Calculated properties

Ti4SiN3 (#194) by DFT (r2SCAN) → plasma energy 4.37 eV, rms Fermi velocity ⟨v_F²⟩^(1/2) 4.29 ×10⁵ m/s, resistivity–mean free path product (ρλ) 11.7 ×10⁻¹⁶ Ω m², min. plasma freq. 4.33 eV, largest principal value of ωp 4.46 eV, electrical resistivity times electron mean free path (ρ·λ) for transport along the best axis 11.3 ×10⁻¹⁶ Ω m²
Sc3Se4 (R-3m) by r2SCAN+rVV10 → plasma energy 2.45 eV, rms Fermi velocity ⟨v_F²⟩^(1/2) 4.29 ×10⁵ m/s, resistivity–mean free path product (ρλ) 35.6 ×10⁻¹⁶ Ω m², min. plasma freq. 0.71 eV, largest principal value of ωp 2.96 eV, electrical resistivity times electron mean free path (ρ·λ) for transport along the best axis 24.4 ×10⁻¹⁶ Ω m²
SrIrAs2 (#63) by DFT (r2SCAN) → plasma energy 4.09 eV, rms Fermi velocity ⟨v_F²⟩^(1/2) 5.87 ×10⁵ m/s, resistivity–mean free path product (ρλ) 18.8 ×10⁻¹⁶ Ω m², min. plasma freq. 2.51 eV, largest principal value of ωp 4.92 eV, electrical resistivity times electron mean free path (ρ·λ) for transport along the best axis 13.4 ×10⁻¹⁶ Ω m²
TlAg2MnBr6 (#146) by r2SCAN+U+rVV10 → plasma energy 0.98 eV, rms Fermi velocity ⟨v_F²⟩^(1/2) 1.43 ×10⁵ m/s, resistivity–mean free path product (ρλ) 77.7 ×10⁻¹⁶ Ω m², min. plasma freq. 0.91 eV, largest principal value of ωp 1.12 eV, electrical resistivity times electron mean free path (ρ·λ) for transport along the best axis 60.8 ×10⁻¹⁶ Ω m²
Zr2FeAg (#123) by DFT (r2SCAN) → plasma energy 4.13 eV, rms Fermi velocity ⟨v_F²⟩^(1/2) 3.76 ×10⁵ m/s, resistivity–mean free path product (ρλ) 11.5 ×10⁻¹⁶ Ω m², min. plasma freq. 3.31 eV, largest principal value of ωp 4.48 eV, electrical resistivity times electron mean free path (ρ·λ) for transport along the best axis 10.0 ×10⁻¹⁶ Ω m²
La6CoPtIn2 (#2) by DFT (r2SCAN) → plasma energy 2.21 eV, rms Fermi velocity ⟨v_F²⟩^(1/2) 2.91 ×10⁵ m/s, resistivity–mean free path product (ρλ) 31.6 ×10⁻¹⁶ Ω m², min. plasma freq. 1.77 eV, largest principal value of ωp 2.55 eV, electrical resistivity times electron mean free path (ρ·λ) for transport along the best axis 25.2 ×10⁻¹⁶ Ω m²
Zr3GeN (#63) by DFT (r2SCAN) → plasma energy 3.20 eV, rms Fermi velocity ⟨v_F²⟩^(1/2) 3.89 ×10⁵ m/s, resistivity–mean free path product (ρλ) 20.2 ×10⁻¹⁶ Ω m², min. plasma freq. 2.15 eV, largest principal value of ωp 4.39 eV, electrical resistivity times electron mean free path (ρ·λ) for transport along the best axis 11.4 ×10⁻¹⁶ Ω m²
Ba2Al4Ge3Si (P-4m2) by DFT (r2SCAN) → plasma energy 5.48 eV, rms Fermi velocity ⟨v_F²⟩^(1/2) 8.67 ×10⁵ m/s, resistivity–mean free path product (ρλ) 15.9 ×10⁻¹⁶ Ω m², min. plasma freq. 1.53 eV, largest principal value of ωp 6.63 eV, electrical resistivity times electron mean free path (ρ·λ) for transport along the best axis 11.2 ×10⁻¹⁶ Ω m²
La2MgZr (P4/mmm) by DFT (r2SCAN) → plasma energy 4.05 eV, rms Fermi velocity ⟨v_F²⟩^(1/2) 4.17 ×10⁵ m/s, resistivity–mean free path product (ρλ) 13.3 ×10⁻¹⁶ Ω m², min. plasma freq. 3.39 eV, largest principal value of ωp 4.34 eV, electrical resistivity times electron mean free path (ρ·λ) for transport along the best axis 11.6 ×10⁻¹⁶ Ω m²
LaYRu2Zn (#44) by DFT (r2SCAN) → plasma energy 3.58 eV, rms Fermi velocity ⟨v_F²⟩^(1/2) 4.42 ×10⁵ m/s, resistivity–mean free path product (ρλ) 18.0 ×10⁻¹⁶ Ω m², min. plasma freq. 3.21 eV, largest principal value of ωp 4.00 eV, electrical resistivity times electron mean free path (ρ·λ) for transport along the best axis 15.3 ×10⁻¹⁶ Ω m²
ScGaGe (#63) by DFT (r2SCAN) → plasma energy 5.25 eV, rms Fermi velocity ⟨v_F²⟩^(1/2) 6.06 ×10⁵ m/s, resistivity–mean free path product (ρλ) 12.4 ×10⁻¹⁶ Ω m², min. plasma freq. 4.23 eV, largest principal value of ωp 6.78 eV, electrical resistivity times electron mean free path (ρ·λ) for transport along the best axis 7.81 ×10⁻¹⁶ Ω m²
V3W2Mo (#65) by DFT (r2SCAN) → plasma energy 6.18 eV, rms Fermi velocity ⟨v_F²⟩^(1/2) 4.79 ×10⁵ m/s, resistivity–mean free path product (ρλ) 6.96 ×10⁻¹⁶ Ω m², min. plasma freq. 5.66 eV, largest principal value of ωp 6.55 eV, electrical resistivity times electron mean free path (ρ·λ) for transport along the best axis 6.20 ×10⁻¹⁶ Ω m²
VAuZn (#63) by DFT (r2SCAN) → plasma energy 4.17 eV, rms Fermi velocity ⟨v_F²⟩^(1/2) 4.24 ×10⁵ m/s, resistivity–mean free path product (ρλ) 14.6 ×10⁻¹⁶ Ω m², min. plasma freq. 2.52 eV, largest principal value of ωp 4.90 eV, electrical resistivity times electron mean free path (ρ·λ) for transport along the best axis 11.3 ×10⁻¹⁶ Ω m²
LaScPt (#129) by DFT (r2SCAN) → plasma energy 4.08 eV, rms Fermi velocity ⟨v_F²⟩^(1/2) 3.91 ×10⁵ m/s, resistivity–mean free path product (ρλ) 12.1 ×10⁻¹⁶ Ω m², min. plasma freq. 3.44 eV, largest principal value of ωp 5.11 eV, electrical resistivity times electron mean free path (ρ·λ) for transport along the best axis 8.03 ×10⁻¹⁶ Ω m²
TaZn2Ga (P4/mmm) by DFT (r2SCAN) → plasma energy 5.36 eV, rms Fermi velocity ⟨v_F²⟩^(1/2) 9.27 ×10⁵ m/s, resistivity–mean free path product (ρλ) 16.8 ×10⁻¹⁶ Ω m², min. plasma freq. 5.18 eV, largest principal value of ωp 5.44 eV, electrical resistivity times electron mean free path (ρ·λ) for transport along the best axis 16.5 ×10⁻¹⁶ Ω m²
HfZrTiNiPd3As4 (Pm) by DFT (r2SCAN) → plasma energy 0.93 eV, rms Fermi velocity ⟨v_F²⟩^(1/2) 2.55 ×10⁵ m/s, resistivity–mean free path product (ρλ) 150 ×10⁻¹⁶ Ω m², min. plasma freq. 0.71 eV, largest principal value of ωp 1.08 eV, electrical resistivity times electron mean free path (ρ·λ) for transport along the best axis 105 ×10⁻¹⁶ Ω m²